Crystal & System & Functional & Remark & Shortest bond from adsorbate Rh to surface Al [Å] & Shortest bond from adsorbate Rh to surface Rh [Å] & Rh-Cl bond length within the adsorbate [Å] \\
\hline
adsorbed RhCl on RhAl(110) (mixed Al/Rh termination, Al(CH$_3$) precoverage 6.9 nm⁻²) & 1.01 nm² cell & rev-vdW-DF2 & an adsorbed state may be short-lived & 2.39 & 2.88 & 2.34 \\